DFT-HSE06 predicts that Zr substituting for Fe (4-fold site) in Fe3O4 [No. 227] (Zr doping level: 4.17%) has a net spin moment of the cell of 98 μB and a largest spin moment on one atom of 4.068 μB. DFT-HSE06 predicts that Sc5SbSe4 [Immm] (remark: doubtful: it includes the strain energy of another functional's geometry) has an energy of formation of -1.6 eV per atom. DFT-r2SCAN predicts that a neutral As-on-S antisite (next to 1 S) in a sheet of AsS2 (30-atom cell, S-rich) (remark: doubtful: it includes the strain energy of another functional's geometry) has a defect formation energy of 1.2 eV. r2SCAN+D3(BJ)-ATM predicts that the (11-20) surface of ZrCuSn [No. 186] (d_slab = 6.6 Å) has a surface energy of 1.7 J/m². DFT-PBEsol gives the (0 0 1) surface of RuInO4 [No. 13] (d_slab = 5.2 Å) (remark: not the ground state) a surface energy of 1.1 J/m². mBEEF gives ordered Hf0.5Zr0.5N [No. 187] a density of states within about 0.4 eV of the Fermi level of 0.246 states/eV per atom. DFT-HSE06 predicts that SnSi2As4 [No. 111] has a calculated widest gap near the Fermi level of 0.305 eV and a calculated gap between filled and empty levels of 0.305 eV. WC predicts that the (1 1 0) surface of ZrRhCuIn [No. 216] (d_slab = 11.3 Å) has a work function of 3.8 eV.